First-principles data

compound	symmetry	case	method	result
YBiV₂O₈	I4̄m2, tetragonal	+3% isotropic strain within the (110) plane	DFT-PBEsol	lattice constant a 7.169 Å; lattice constant c 6.518 Å; density 5.246 g/cm³; mean distance to the nearest neighbour 1.823 Å; shortest distance from V to its first shell of neighbours 1.718 Å; longest distance from V to its first shell of neighbours 1.724 Å
Co₄Mn₃Ge₆	Cmm2, orthorhombic	-	DFT-PBE	lattice constant a 5.079 Å; lattice constant b 8.717 Å; lattice constant c 7.849 Å